1. Ru₂Rh (No. 63): DFT-r2SCAN volumetric mass density 12.45 g/cc, energy above the convex hull of competing phases -3 meV atom⁻¹, E_coh per atom 6.02 eV per atom, density of states at the Fermi level 0.78 per eV per atom
2. ThHf₅N₆ (No. 12): DFT-r2SCAN volumetric mass density 13.37 g/cc, energy above the convex hull of competing phases 131 meV atom⁻¹, E_coh per atom 7.35 eV per atom, density of states at the Fermi level 0.32 per eV per atom
3. Th₃Ru (No. 63): DFT-r2SCAN volumetric mass density 11.94 g/cc, energy above the convex hull of competing phases 24 meV atom⁻¹, E_coh per atom 6.36 eV per atom, density of states at the Fermi level 1.08 per eV per atom
4. SrIr₄Ge₆ (No. 121): DFT-r2SCAN volumetric mass density 10.77 g/cc, energy above the convex hull of competing phases 10 meV atom⁻¹, E_coh per atom 5.34 eV per atom, density of states at the Fermi level 0.16 per eV per atom
5. La₆Ir₂Ag (No. 162): DFT-r2SCAN volumetric mass density 6.80 g/cc, energy above the convex hull of competing phases 77 meV atom⁻¹, E_coh per atom 4.97 eV per atom, density of states at the Fermi level 0.99 per eV per atom
6. WMn2B (Cmcm): r²SCAN+rVV10 volumetric mass density 11.77 g/cc, energy above the convex hull of competing phases 56 meV atom⁻¹, E_coh per atom 5.63 eV per atom, density of states at the Fermi level 0.47 per eV per atom
7. Li₆Mn₁₅O₃₂ (No. 12): r²SCAN+U volumetric mass density 4.22 g/cc, energy above the convex hull of competing phases 26 meV atom⁻¹
8. Fe₅Si₂B (No. 140): DFT-r2SCAN volumetric mass density 6.87 g/cc, energy above the convex hull of competing phases 45 meV atom⁻¹, E_coh per atom 5.08 eV per atom, density of states at the Fermi level 0.69 per eV per atom
9. NaLi2LaBi2 (P-3m1): r²SCAN+rVV10 volumetric mass density 6.41 g/cc, energy above the convex hull of competing phases -19 meV atom⁻¹, E_coh per atom 3.14 eV per atom
10. ScTiAs (I4/mmm): DFT-r2SCAN volumetric mass density 5.19 g/cc, energy above the convex hull of competing phases 11 meV atom⁻¹, E_coh per atom 4.97 eV per atom, density of states at the Fermi level 0.55 per eV per atom
11. TaNiGe (Pnma): DFT-r2SCAN volumetric mass density 12.37 g/cc, energy above the convex hull of competing phases -77 meV atom⁻¹, E_coh per atom 5.95 eV per atom, density of states at the Fermi level 0.45 per eV per atom
12. CaAu₂O₄ (No. 88): DFT-r2SCAN volumetric mass density 9.09 g/cc, energy above the convex hull of competing phases -215 meV atom⁻¹, E_coh per atom 4.14 eV per atom
13. MoNCl3 (P-1): DFT-r2SCAN volumetric mass density 2.73 g/cc, energy above the convex hull of competing phases 111 meV atom⁻¹, E_coh per atom 3.72 eV per atom; vs experiment: density = 2.93 g/cm³ (X-ray density)
14. AgBiCl₄ (No. 15): DFT-r2SCAN volumetric mass density 4.03 g/cc, energy above the convex hull of competing phases 3 meV atom⁻¹, E_coh per atom 2.70 eV per atom
15. Pd₂Ag (No. 139): DFT-r2SCAN volumetric mass density 11.35 g/cc, energy above the convex hull of competing phases 12 meV atom⁻¹, E_coh per atom 3.73 eV per atom, density of states at the Fermi level 0.74 per eV per atom
16. CaCu3V4O12 (Im-3): DFT-r2SCAN volumetric mass density 5.43 g/cc, energy above the convex hull of competing phases 28 meV atom⁻¹, E_coh per atom 5.53 eV per atom, density of states at the Fermi level 0.30 per eV per atom
17. Zr₅Sn₃ (No. 193): DFT-r2SCAN volumetric mass density 7.40 g/cc, energy above the convex hull of competing phases -29 meV atom⁻¹, E_coh per atom 5.39 eV per atom, density of states at the Fermi level 0.48 per eV per atom
18. cesium tetraperoxotantalate(V) (Cs₃Ta(O₂)₄) (No. 121): DFT-r2SCAN volumetric mass density 5.13 g/cc, energy above the convex hull of competing phases 99 meV atom⁻¹, E_coh per atom 4.30 eV per atom
19. OsGa15Si8Te8 (C2): r²SCAN+rVV10 volumetric mass density 5.10 g/cc, energy above the convex hull of competing phases 153 meV atom⁻¹, E_coh per atom 3.62 eV per atom, density of states at the Fermi level 0.07 per eV per atom
20. LaAsTe (No. 62): DFT-r2SCAN volumetric mass density 6.54 g/cc, energy above the convex hull of competing phases -47 meV atom⁻¹, E_coh per atom 4.53 eV per atom
21. YHfN2 (R-3m): r²SCAN+rVV10 volumetric mass density 9.59 g/cc, energy above the convex hull of competing phases -17 meV atom⁻¹, E_coh per atom 7.24 eV per atom, density of states at the Fermi level 0.21 per eV per atom
22. HfFe3 (P63/mmc): DFT-r2SCAN volumetric mass density 10.28 g/cc, energy above the convex hull of competing phases 41 meV atom⁻¹, E_coh per atom 5.24 eV per atom, density of states at the Fermi level 0.47 per eV per atom
23. caesium manganese chloride (CsMnCl₃) (No. 166): r²SCAN+U+rVV10 volumetric mass density 3.55 g/cc, energy above the convex hull of competing phases -21 meV atom⁻¹; vs experiment: density = 3.49 g/cm³ (CsMnCl3 I (rhombohedral, 9-layer), X-ray density)
24. Mg₁₆Ag₂₄Ga₈F (No. 10), spin-unpolarized: DFT-r2SCAN volumetric mass density 6.93 g/cc, E_coh per atom 2.63 eV per atom, density of states at the Fermi level 0.237 per eV per atom